Simulation summary

Within r2SCAN+rVV10//rev-vdW-DF2, Zn-precovered Mo(110) (14.3 Zn per nm²) with adsorbed MoF$_{5}$ (1.12 nm² cell) (remark: the same calculation in rev-vdW-DF2 missed its lab check on clean surfaces; an adsorbed state may be short-lived; it may split as it lands) is found to have a change in adsorption energy from the clean surface (positive if weaker) of 2.55 eV.

Within RPBE at r2SCAN's lattice, a Si–Sc defect pair (Si$_{\mathrm{C}}$–Sc$_{\mathrm{Si}}$) in 4H-silicon carbide in No. 186 (4H polytype, charge +3, Cs symmetry, local vibrational mode: the highest of 3, mostly of atoms other than the defect's Si, in a phonon gap) (remark: its lab check passed, but had no case like this) is found to have a harmonic wavenumber of 691 cm-1.

Within DFT-HSE06, a Pt–Ga defect pair (Pt$_{\mathrm{Si}}$–Ga$_{\mathrm{Si}}$) in diamond cubic silicon in No. 227 (in its lowest form at each charge) (remark: the spin is unsure) is found to have a relaxation volume (charge -1, Fermi level at the valence band top) of 1.4 Å³, a relaxation volume (charge -1, Fermi level at the conduction band bottom) of 4.3 Å³, a slope of the formation energy with tensile biaxial strain in the (001) plane (charge -1, Fermi level at the valence band top, minimum over orientations) of -91 meV/%, a slope of the formation energy with tensile biaxial strain in the (001) plane (charge -1, Fermi level at the valence band top, maximum over orientations) of 29 meV/%, a slope of the formation energy with tensile strain under uniaxial stress along [110] (charge -1, Fermi level at the valence band top, minimum over orientations) of -139 meV/% and a slope of the formation energy with tensile strain under uniaxial stress along [110] (charge -1, Fermi level at the valence band top, maximum over orientations) of 54 meV/%.

Within DD-r2SCAN, a vacancy–S defect pair (v$_{\mathrm{O}}$–S$_{\mathrm{O}}$) in monoclinic hafnium oxide (on the O site with 3 Hf neighbours at a mean 2.08 Å and the O site with 3 Hf neighbours at a mean 2.08 Å, net spin 0 μB at charge 0 and 1 μB at charge -1, in a metastable form at charge 0) (remark: one charge is never the lowest (negative U)) is found to have a transition level above valence band (0/-1) of 5.83 eV and a transition level below conduction band (0/-1) of 0.75 eV.